Calculated properties

r²SCAN + spin-orbit coupling gives n-type conduction in Cs2SiAs2 (space group Ibam) a thermoelectric power at 900 K and a carrier density of 1e+18 cm⁻³ of -750 μV K⁻¹, a thermoelectric power at 900 K and a carrier density of 1e+19 cm⁻³ of -553 μV K⁻¹, a thermoelectric power at 900 K and a carrier density of 1e+20 cm⁻³ of -355 μV K⁻¹ and a thermoelectric power at 900 K and a carrier density of 1e+21 cm⁻³ of -157 μV K⁻¹.